Relaxed structures from a DFT study of Cr on Si's site at the C core of the 90° Shockley partial in SiC (F-43m)

They can include metastable forms and reference structures, such as a clean host or a free molecule. Learned potentials proposed many of the starting structures, and made any amorphous part.

The defect in the dipole's cell (C288CrSi287, charge -2, net moment 4 μB), relaxed in r2SCAN:
576
Lattice="15.0888 -15.1411 0.0158 16.9147 15.1411 -0.0209 0 0 12.3218" pbc="T T T"
Si 17.452 -12.286 0.012
Si 13.826 -9.785 0.009
C 8.441 -7.878 0.015
C 13.82 -7.888 0.006
Si 15.605 -7.256 0.006
C 15.647 -5.367 0.005
C 20.934 -5.377 0.006
Si 22.711 -4.778 0.024
Si 6.602 -4.693 0.011
Si 17.435 -4.732 0.002
C 22.776 -2.892 0.03
C 27.858 -2.945 0.023
C 6.526 -2.801 0.006
Si 2.874 -2.195 0.013
Si 14.038 -2.201 0.001
C 2.615 -0.308 0.034
C 14.298 -0.318 0.002
Si 0.806 0.319 0.007
Si 6.051 0.361 0.017
C 27.232 2.136 0.001
C 16.28 2.21 -0.004
Si 23.524 2.774 0.03
Si 29.015 2.812 -0.009
Si 12.827 2.891 -0.002
C 18.155 4.735 -0.002
C 23.538 4.706 0.027
C 12.869 4.757 0.005
Si 25.346 5.33 -0.002
Si 14.633 5.37 0.002
Si 19.951 5.357 0
C 9.341 7.236 -0.003
C 14.639 7.247 0.007
C 19.967 7.258 0
Si 11.107 7.843 0.018
Si 16.403 7.884 0
Si 21.756 7.894 0.004
C 11.087 9.7 0.046
C 16.366 9.771 -0.001
C 21.731 9.796 -0.004
Si 12.834 10.34 0.013
Si 18.128 10.409 -0.005
C 18.032 12.298 -0.011
Si 14.471 12.903 -0.008
Si 10.917 0.493 0.137
Si 24.561 -2.312 0.196
C 25.152 -0.551 0.783
Si 8.817 0.501 1.165
C 9.411 -2.734 1.449
C 26.649 -0.537 1.4
C 13.042 -12.942 1.547
C 14.733 -10.41 1.548
C 20.029 -10.367 1.53
Si 11.123 -9.81 1.55
Si 16.501 -9.772 1.547
C 11.128 -7.89 1.546
C 16.49 -7.886 1.545
C 21.776 -7.884 1.538
Si 12.927 -7.257 1.547
Si 18.261 -7.248 1.543
C 12.967 -5.356 1.547
C 18.295 -5.368 1.543
C 7.55 -5.295 1.547
Si 9.369 -4.662 1.508
Si 14.774 -4.731 1.544
Si 20.071 -4.748 1.545
C 20.158 -2.866 1.538
C 14.883 -2.84 1.546
Si 11.342 -2.155 1.525
Si 16.701 -2.204 1.537
C 22.19 -0.377 1.486
C 16.941 -0.319 1.523
Si 18.767 0.313 1.493
Si 30.171 0.303 1.519
C 3.258 2.229 1.534
C 13.649 2.215 1.54
C 18.958 2.203 1.525
C 8.449 2.315 1.466
Si 26.255 2.716 1.548
Si 15.428 2.845 1.538
Si 20.79 2.808 1.527
Si 4.98 2.904 1.517
Si 10.202 2.941 1.524
C 15.498 4.732 1.541
C 20.844 4.716 1.539
C 26.238 4.663 1.536
C 10.22 4.79 1.538
Si 6.696 5.402 1.507
Si 11.992 5.373 1.544
Si 17.277 5.366 1.538
C 17.292 7.258 1.541
C 22.664 7.263 1.548
Si 13.752 7.862 1.55
Si 19.072 7.892 1.539
C 19.042 9.789 1.537
Si 15.465 10.389 1.541
Si 20.822 10.434 1.535
C 15.377 12.273 1.533
Si 17.11 12.928 1.529
C 16.891 14.819 1.525
Si 14.803 -12.3 1.55
Si 23.548 -7.296 1.551
Si 7.544 -7.229 1.556
C 23.548 -5.452 1.561
Si 25.305 -4.86 1.631
C 3.826 -2.81 1.557
Si 26.996 -2.367 1.586
Si 21.937 -2.265 1.551
Si 5.612 -2.143 1.569
C 5.336 -0.256 1.614
C 11.76 -0.302 1.589
Si 3.479 0.344 1.565
Si 13.506 0.323 1.558
C 24.371 2.117 1.64
Si 22.65 5.339 1.563
C 11.992 7.233 1.557
C 13.721 9.734 1.556
C 25.293 -3.034 1.731
Si 23.944 0.225 1.891
C 9.095 -0.278 2.893
Si 8.604 -2.106 3.021
C 29.297 -0.346 3.03
Si 27.425 0.243 2.986
Si 21.347 0.271 3.012
Si 7.578 2.945 3.014
C 7.579 4.799 3.042
C 15.71 -12.928 3.091
Si 17.46 -12.286 3.093
C 12.046 -10.426 3.088
C 17.393 -10.403 3.087
Si 13.828 -9.785 3.087
Si 19.147 -9.759 3.081
C 8.441 -7.882 3.094
C 13.822 -7.891 3.086
C 19.131 -7.888 3.082
Si 15.606 -7.257 3.085
Si 20.896 -7.271 3.08
Si 10.236 -7.233 3.082
C 15.647 -5.368 3.083
C 20.907 -5.415 3.085
C 10.258 -5.304 3.07
Si 22.675 -4.842 3.091
Si 12.082 -4.707 3.086
Si 17.433 -4.733 3.082
Si 6.654 -4.635 3.093
C 22.685 -3.017 3.088
C 27.871 -2.933 3.13
C 12.167 -2.809 3.095
C 17.539 -2.848 3.078
C 6.647 -2.667 3.092
Si 2.868 -2.196 3.091
Si 14.029 -2.195 3.089
Si 19.33 -2.22 3.074
C 2.625 -0.306 3.09
C 14.3 -0.313 3.109
C 19.551 -0.332 3.051
Si 0.821 0.321 3.075
Si 10.871 0.343 3.091
Si 16.107 0.319 3.081
C 11.016 2.234 3.059
C 16.285 2.209 3.075
C 21.654 2.162 3.089
C 27.24 2.152 3.065
C 5.821 2.351 3.069
Si 12.793 2.847 3.075
Si 18.085 2.84 3.069
Si 29.023 2.812 3.061
C 12.849 4.728 3.083
C 18.159 4.736 3.075
C 23.541 4.69 3.122
Si 25.348 5.326 3.082
Si 9.344 5.394 3.074
Si 14.622 5.355 3.082
Si 19.955 5.361 3.077
C 9.34 7.246 3.083
C 14.633 7.235 3.088
C 19.976 7.269 3.078
Si 11.113 7.834 3.107
Si 16.399 7.878 3.082
Si 21.77 7.911 3.082
C 11.101 9.679 3.139
C 16.364 9.766 3.081
C 21.762 9.836 3.075
Si 12.837 10.339 3.107
Si 18.126 10.406 3.076
C 18.029 12.295 3.069
Si 14.476 12.906 3.07
Si 6.015 0.501 3.216
Si 23.527 2.762 3.171
Si 24.37 -2.345 3.262
C 23.834 -0.511 3.755
Si 8.108 0.508 4.25
C 22.298 -0.499 4.407
C 8.438 2.319 4.549
C 13.035 -12.942 4.626
Si 14.802 -12.303 4.63
C 14.731 -10.412 4.629
C 20.028 -10.364 4.631
Si 11.144 -9.784 4.629
Si 16.5 -9.774 4.627
C 11.138 -7.876 4.622
C 16.487 -7.889 4.626
C 21.778 -7.881 4.621
Si 12.933 -7.251 4.624
Si 18.257 -7.253 4.623
Si 23.549 -7.284 4.638
Si 7.543 -7.231 4.635
C 12.972 -5.356 4.621
C 18.288 -5.376 4.623
C 23.548 -5.431 4.645
C 7.55 -5.298 4.632
Si 20.062 -4.763 4.622
Si 9.367 -4.665 4.622
Si 14.776 -4.731 4.624
C 20.139 -2.891 4.619
C 3.808 -2.827 4.625
C 14.888 -2.845 4.622
C 9.405 -2.736 4.619
Si 21.911 -2.325 4.611
Si 26.967 -2.282 4.643
Si 16.7 -2.205 4.618
Si 5.577 -2.144 4.629
C 26.743 -0.389 4.566
C 16.939 -0.32 4.616
Si 3.418 0.336 4.649
Si 13.442 0.334 4.645
Si 18.739 0.317 4.596
Si 30.157 0.304 4.582
C 3.251 2.229 4.624
C 13.638 2.216 4.62
C 18.946 2.208 4.611
Si 15.425 2.841 4.615
Si 20.771 2.824 4.612
Si 26.335 2.802 4.634
Si 4.976 2.91 4.621
Si 10.196 2.896 4.598
C 15.495 4.729 4.62
C 20.836 4.727 4.62
C 26.276 4.71 4.619
C 10.217 4.761 4.609
Si 22.643 5.348 4.64
Si 6.698 5.4 4.593
Si 11.988 5.361 4.627
Si 17.276 5.362 4.617
C 11.992 7.223 4.642
C 17.291 7.254 4.62
C 22.661 7.268 4.625
Si 13.753 7.855 4.632
Si 19.07 7.888 4.618
C 13.726 9.725 4.638
C 19.039 9.783 4.614
Si 15.467 10.389 4.622
Si 20.816 10.426 4.613
C 15.38 12.279 4.614
Si 17.115 12.929 4.609
C 16.895 14.822 4.592
Si 25.307 -4.83 4.685
C 25.284 -2.98 4.742
Si 11.3 -2.157 4.651
C 5.164 -0.281 4.683
C 11.579 -0.273 4.693
C 24.553 2.145 4.73
Si 24.993 0.257 4.96
C 7.826 -0.283 5.961
Si 21.495 0.265 6.036
Si 8.324 -2.138 6.094
C 19.622 -0.335 6.094
C 29.362 -0.345 6.136
Si 27.562 0.257 6.101
C 21.68 2.167 6.125
C 5.873 2.257 6.146
Si 7.588 2.933 6.102
C 7.578 4.788 6.128
Si 9.346 5.384 6.148
C 15.706 -12.928 6.174
Si 17.454 -12.285 6.174
C 12.05 -10.418 6.171
C 17.392 -10.398 6.169
Si 13.831 -9.781 6.171
Si 19.145 -9.741 6.163
C 8.441 -7.879 6.175
C 13.821 -7.886 6.167
C 19.136 -7.869 6.163
Si 15.606 -7.255 6.167
Si 20.906 -7.252 6.162
Si 10.239 -7.242 6.164
C 15.645 -5.367 6.166
C 20.929 -5.381 6.166
C 10.272 -5.329 6.15
Si 22.703 -4.783 6.184
Si 6.602 -4.692 6.171
Si 12.093 -4.717 6.162
Si 17.432 -4.732 6.163
C 22.757 -2.9 6.183
C 27.853 -2.926 6.178
C 6.527 -2.8 6.167
C 12.198 -2.827 6.161
C 17.54 -2.846 6.16
Si 2.876 -2.194 6.175
Si 14.038 -2.202 6.162
Si 19.337 -2.217 6.15
C 2.617 -0.307 6.197
C 14.297 -0.318 6.163
Si 0.81 0.32 6.172
Si 16.098 0.32 6.15
Si 6.051 0.362 6.179
C 16.278 2.208 6.156
C 27.261 2.154 6.168
C 11.072 2.339 6.153
Si 18.079 2.842 6.15
Si 23.536 2.766 6.21
Si 29.035 2.824 6.158
Si 12.828 2.89 6.16
C 18.153 4.735 6.158
C 23.542 4.696 6.176
C 12.87 4.755 6.167
Si 25.347 5.331 6.162
Si 14.634 5.368 6.164
Si 19.948 5.359 6.159
C 9.342 7.238 6.159
C 14.641 7.245 6.17
C 19.966 7.259 6.159
Si 11.108 7.846 6.181
Si 16.404 7.883 6.162
Si 21.754 7.898 6.161
C 11.086 9.706 6.21
C 16.369 9.77 6.162
C 21.731 9.799 6.154
Si 12.833 10.347 6.173
Si 18.13 10.408 6.156
C 18.035 12.298 6.152
Si 14.474 12.902 6.152
Si 24.528 -2.323 6.332
Si 10.918 0.492 6.299
C 25.056 -0.499 6.763
Si 8.818 0.501 7.326
C 26.586 -0.501 7.493
C 9.412 -2.733 7.61
C 22.152 -0.371 7.622
C 8.449 2.316 7.627
C 13.045 -12.94 7.712
Si 14.805 -12.299 7.715
C 14.734 -10.409 7.71
C 20.029 -10.367 7.692
Si 11.123 -9.808 7.713
Si 16.501 -9.772 7.709
C 11.128 -7.888 7.707
C 16.49 -7.886 7.706
C 21.776 -7.882 7.699
Si 12.927 -7.256 7.709
Si 23.548 -7.293 7.712
Si 7.543 -7.226 7.716
Si 18.26 -7.248 7.704
C 12.967 -5.356 7.708
C 18.294 -5.369 7.703
C 23.545 -5.447 7.72
C 7.551 -5.292 7.707
Si 9.37 -4.661 7.669
Si 14.774 -4.731 7.706
Si 20.069 -4.748 7.706
C 20.153 -2.866 7.697
C 3.826 -2.809 7.718
C 14.883 -2.84 7.708
Si 21.929 -2.26 7.711
Si 26.969 -2.336 7.726
Si 11.343 -2.154 7.686
Si 16.701 -2.204 7.7
Si 5.612 -2.143 7.73
C 16.94 -0.319 7.686
Si 3.48 0.344 7.728
Si 13.507 0.323 7.72
Si 18.765 0.313 7.657
Si 30.165 0.306 7.684
C 3.259 2.229 7.696
C 13.65 2.214 7.701
C 18.956 2.203 7.682
Si 26.251 2.721 7.713
Si 15.429 2.844 7.7
Si 20.787 2.812 7.683
Si 4.981 2.905 7.679
Si 10.203 2.942 7.685
C 15.499 4.731 7.703
C 20.842 4.72 7.694
C 26.238 4.667 7.697
C 10.221 4.791 7.699
Si 6.696 5.403 7.669
Si 11.993 5.374 7.706
Si 17.278 5.365 7.7
Si 22.646 5.351 7.713
C 11.992 7.236 7.719
C 17.294 7.257 7.702
C 22.662 7.271 7.699
Si 13.752 7.864 7.709
Si 19.073 7.892 7.7
C 13.72 9.737 7.713
C 19.043 9.789 7.698
Si 15.465 10.39 7.702
Si 20.822 10.435 7.696
C 15.375 12.275 7.692
Si 17.109 12.929 7.69
C 16.887 14.819 7.684
Si 25.296 -4.84 7.787
C 5.337 -0.255 7.775
C 11.761 -0.302 7.75
C 24.365 2.128 7.791
C 25.271 -3.004 7.872
Si 23.906 0.25 8.002
C 9.095 -0.278 9.055
C 12.042 -10.429 9.25
C 17.392 -10.403 9.249
Si 13.825 -9.788 9.249
Si 19.147 -9.758 9.242
C 13.821 -7.892 9.247
C 19.132 -7.887 9.243
Si 15.605 -7.257 9.246
Si 20.896 -7.269 9.241
Si 10.235 -7.231 9.244
C 15.648 -5.368 9.245
C 20.908 -5.413 9.245
C 10.259 -5.303 9.231
Si 12.083 -4.707 9.247
Si 17.435 -4.732 9.244
C 22.69 -3.01 9.248
C 17.543 -2.847 9.241
Si 19.336 -2.217 9.238
Si 8.604 -2.106 9.182
C 19.559 -0.33 9.215
C 29.275 -0.344 9.18
Si 27.364 0.242 9.168
Si 0.818 0.321 9.237
Si 16.11 0.319 9.246
Si 21.359 0.282 9.171
C 27.223 2.149 9.228
C 11.017 2.234 9.22
C 16.287 2.209 9.237
C 21.646 2.174 9.24
C 5.822 2.352 9.23
Si 12.794 2.848 9.236
Si 18.087 2.84 9.23
Si 29.011 2.806 9.226
Si 7.579 2.946 9.175
C 12.849 4.729 9.244
C 18.16 4.736 9.236
C 7.579 4.8 9.203
Si 25.342 5.332 9.243
Si 9.344 5.397 9.234
Si 14.623 5.356 9.242
Si 19.957 5.361 9.237
C 9.339 7.249 9.244
C 14.633 7.237 9.247
C 19.977 7.269 9.239
Si 16.399 7.879 9.242
Si 21.771 7.912 9.241
C 16.363 9.766 9.241
C 21.763 9.836 9.236
Si 18.125 10.406 9.237
C 18.028 12.295 9.23
Si 14.463 12.911 9.225
C 15.71 -12.928 9.253
Si 17.459 -12.287 9.256
C 8.441 -7.877 9.254
Si 22.675 -4.835 9.254
Si 6.654 -4.635 9.254
C 27.855 -2.924 9.267
C 12.168 -2.809 9.257
C 6.647 -2.667 9.253
Si 2.867 -2.197 9.252
Si 14.03 -2.194 9.251
C 2.623 -0.306 9.251
C 14.302 -0.313 9.272
Si 10.871 0.344 9.252
Si 23.511 2.804 9.318
C 23.528 4.723 9.259
Si 11.11 7.843 9.264
C 11.093 9.692 9.292
Si 12.831 10.348 9.258
Si 24.379 -2.319 9.419
Si 6.015 0.501 9.377
C 23.871 -0.489 9.759
Si 8.108 0.508 10.411
C 22.35 -0.481 10.557
C 26.763 -0.447 10.745
Si 30.138 0.299 10.743
C 8.438 2.319 10.71
C 13.027 -12.946 10.787
Si 14.795 -12.306 10.791
C 14.729 -10.414 10.79
C 20.028 -10.363 10.792
Si 11.135 -9.788 10.789
Si 16.498 -9.775 10.789
C 11.138 -7.876 10.783
C 16.488 -7.889 10.787
C 21.778 -7.88 10.782
Si 12.932 -7.252 10.785
Si 18.259 -7.251 10.784
Si 23.548 -7.282 10.799
Si 7.543 -7.229 10.796
C 12.973 -5.356 10.782
C 18.293 -5.373 10.784
C 23.546 -5.43 10.806
C 7.55 -5.297 10.793
Si 20.069 -4.757 10.784
Si 25.302 -4.824 10.847
Si 9.367 -4.664 10.783
Si 14.777 -4.731 10.785
C 20.155 -2.883 10.781
C 3.808 -2.829 10.786
C 14.89 -2.845 10.784
C 9.405 -2.735 10.78
Si 21.936 -2.312 10.773
Si 26.972 -2.288 10.808
Si 11.3 -2.157 10.812
Si 16.704 -2.204 10.78
Si 5.577 -2.144 10.79
C 5.163 -0.281 10.844
C 16.946 -0.32 10.781
Si 3.417 0.335 10.809
Si 13.443 0.335 10.806
Si 18.751 0.317 10.761
C 3.252 2.229 10.785
C 13.639 2.217 10.78
C 18.947 2.208 10.773
C 24.47 2.255 10.825
Si 15.427 2.842 10.776
Si 20.771 2.825 10.772
Si 26.278 2.782 10.782
Si 4.976 2.91 10.782
Si 10.196 2.897 10.759
C 15.496 4.73 10.781
C 20.838 4.728 10.782
C 26.271 4.711 10.778
C 10.216 4.762 10.769
Si 6.698 5.401 10.754
Si 11.987 5.363 10.786
Si 17.278 5.362 10.778
Si 22.645 5.353 10.798
C 11.99 7.226 10.799
C 17.292 7.254 10.781
C 22.662 7.272 10.787
Si 13.751 7.859 10.789
Si 19.071 7.887 10.779
C 13.721 9.729 10.792
C 19.039 9.782 10.776
Si 15.463 10.392 10.78
Si 20.816 10.424 10.775
C 15.372 12.279 10.77
Si 17.108 12.93 10.767
C 16.887 14.822 10.75
C 25.282 -2.976 10.904
C 11.579 -0.272 10.854
Cr 24.876 0.28 11.243
C 7.825 -0.284 12.122
Si 21.534 0.272 12.206
C 15.704 -12.929 12.333
C 12.044 -10.425 12.331
C 17.392 -10.398 12.329
Si 19.145 -9.741 12.324
C 19.137 -7.868 12.324
Si 10.239 -7.243 12.324
Si 20.908 -7.25 12.323
C 10.273 -5.329 12.311
Si 12.093 -4.717 12.323
C 12.198 -2.827 12.321
C 17.546 -2.845 12.321
Si 19.347 -2.215 12.311
Si 8.324 -2.138 12.254
C 19.647 -0.334 12.26
C 29.363 -0.347 12.303
Si 27.53 0.225 12.262
Si 16.099 0.321 12.31
C 21.674 2.169 12.293
C 5.873 2.256 12.306
C 11.072 2.34 12.314
Si 18.081 2.842 12.312
Si 7.588 2.932 12.263
C 7.578 4.788 12.289
Si 9.345 5.383 12.308
